Simulation summary

With r2SCAN, we obtain for Mn1 Mo1 Zr1 in Imma, orthorhombic a mean spins with what they induce (Mn) of 1.69 μB.
Calculations on Cl8 Li5 V1 in Cmmm, orthorhombic with r2SCAN+U yield a mean spins with what they induce (V) of 2 μB.
Calculations on dysprosium ruthenate in Fd-3m, cubic with r2SCAN yield a mean spins with what they induce (Ru) of 1.86 μB.
With r2SCAN, we obtain for Cr1 Fr2 S2 in Ibam, orthorhombic a mean spins with what they induce (Cr) of 3.83 μB.
With r2SCAN, we obtain for Al1 Co1 Fe1 Ga1 in Pmmm, orthorhombic a mean spins with what they induce (Fe) of 1.64 μB and a mean spins with what they induce (Co) of 0.85 μB.
Calculations on Fe1 Li1 O6 Si2 in C2/c, monoclinic with r2SCAN+U yield a mean spins with what they induce (Fe) of 5 μB.
With r2SCAN, we obtain for manganese gallate in C2/m, monoclinic a mean spins with what they induce (Mn) of 4.97 μB.
With r2SCAN, we obtain for cobalt(II) sulfide in P63/m, hexagonal (remark: With all its spins parallel, the crystal lies 33 meV per spin above this order in r2SCAN, which is far less than in the model. So its spins don't follow the model, and none of these values can be relied on) a mean spins with what they induce (Co) of 1.58 μB.
With r2SCAN+U, we obtain for F8 Ni2 Sr1 in C2, monoclinic a mean spins with what they induce (Ni) of 1 μB.
With r2SCAN+U, we obtain for Ba1 F6 Ni1 Sr1 in P-31c, trigonal a mean spins with what they induce (Ni) of 2 μB.
Calculations on H4 Mn1 N2 O4 S1 in Pccn, orthorhombic with r2SCAN yield a mean spins with what they induce (Mn) of 5 μB.
Calculations on selenate jarosite KFe3(SeO4)2(OH)6 with r2SCAN+U yield a mean spins with what they induce (Fe) of 5 μB.
With r2SCAN+rVV10, we obtain for Cl6 Nb1 Rb2 in I4/mmm, tetragonal a mean spins with what they induce (Nb) of 1 μB.
Calculations on infinite-layer SrCuO2 in P4/mmm, tetragonal with r2SCAN (remark: With all its spins parallel, the crystal lies 29 meV per spin above this order in r2SCAN, which is far less than in the model. So its spins don't follow the model, and none of these values can be relied on) yield a mean spins with what they induce (Cu) of 0.54 μB.
With r2SCAN, we obtain for Cr1 F2 Se1 Sn1 in P4/mmm, tetragonal a mean spins with what they induce (Cr) of 4 μB.
With r2SCAN+U, we obtain for Ba1 Mn1 Mo1 O6 in P312, trigonal a mean spins with what they induce (Mn) of 3 μB.
With r2SCAN, we obtain for Ca2 Ir1 K2 O6 in C2/m, monoclinic a mean spins with what they induce (Ir) of 3 μB.
Calculations on Sr2MnGaO5 in Ima2 with r2SCAN yield a mean spins with what they induce (Mn) of 3.89 μB.
With r2SCAN, we obtain for Ge1 S4 V2 in C2/m, monoclinic (remark: With all its spins parallel, the crystal lies 2.0 meV per spin above this order in r2SCAN, which is far more than in the model. So its spins don't follow the model, and none of these values can be relied on) a mean spins with what they induce (V) of 1.84 μB.
Calculations on Na3Cu(NO3)(P2O7)·3H2O in P21/m, monoclinic with r2SCAN+U yield a mean spins with what they induce (Cu) of 1 μB.
Calculations on Ag(AsF6)2 in P-1 with r2SCAN+rVV10 yield a mean spins with what they induce (Ag) of 1 μB.
Calculations on La2Co2Ge in C2/c with r2SCAN (remark: With all its spins parallel, the crystal lies 4.2 meV per spin above this order in r2SCAN, which is far less than in the model. So its spins don't follow the model, and none of these values can be relied on) yield a mean spins with what they induce (Co) of 0.80 μB.
Calculations on La2 O7 Rh2 in Fd-3m, cubic with r2SCAN yield a mean spins with what they induce (Rh) of 1 μB.
Calculations on melilite-type Eu2MnSi2O7 with r2SCAN+U yield a mean spins with what they induce (Eu) of 6.99 μB and a mean spins with what they induce (Mn) of 4.98 μB.
Calculations on Co1 O6 Ti1 W1 in P-31c, trigonal with r2SCAN+U yield a mean spins with what they induce (Co) of 3 μB.
With r2SCAN+U, we obtain for Cd1 F9 Ni2 Tl3 in P-3m1, trigonal a mean spins with what they induce (Ni) of 2 μB.
With r2SCAN, we obtain for full-Heusler Fe2VGa a mean spins with what they induce (Fe) of 1.3 μB.
With r2SCAN+U, we obtain for Ba1 Cr1 F5 in C2/c, monoclinic a mean spins with what they induce (Cr) of 3 μB.
With r2SCAN+U, we obtain for In1 Ni1 O6 Te1 in P42nm, tetragonal a mean spins with what they induce (Ni) of 1 μB.
With r2SCAN, we obtain for Sr2GdCu2NbO8 in I4/mcm a mean spins with what they induce (Gd) of 6.98 μB and a mean spins with what they induce (Cu) of 0.63 μB.
With r2SCAN, we obtain for Co2 Hf2 Sn1 in Cmmm, orthorhombic a mean spins with what they induce (Co) of 0.54 μB.
With r2SCAN+U, we obtain for Mn1 O4 Zn3 in Pmn21, orthorhombic a mean spins with what they induce (Mn) of 5 μB.